Calculated properties

r2SCAN meta-GGA run on wurtzite aluminum nitride (space group P6_3mc, No. 186), Al vacancy, defect charge of -3 (remark: a lower structure may have been missed; this charge state may not be the stable one) finished: distance from the vacancy site to its 3 nearest N neighbors = 2.08 angstrom, distance from the vacancy site to the 4th closest N atom = 2.35 angstrom
HSE06 hybrid DFT run on wurtzite GaN (space group P63mc), vacancy on Ga's site, charge -3 (remark: a lower structure may have been missed; this charge state may not be the stable one) finished: distance from the vacancy site to its 3 nearest N neighbors = 2.10 angstrom, distance from the vacancy site to the 4th closest N atom = 2.17 angstrom